DFT results

According to PET-OMAD-S (machine-learned potential), HfTiSi4 (Amm2) has an isotropic shear modulus μ (Hill approximation) of 94.43 GPa, a Young's modulus E in the Hill approximation of 229.0 GPa, a Poisson's ratio (Hill) of 0.213, a longitudinal acoustic velocity (polycrystalline average) of 6.416 km/s, a transverse wave speed cT in a polycrystalline solid of 3.875 km/s and a Debye temperature (elastic) of 518.2 K.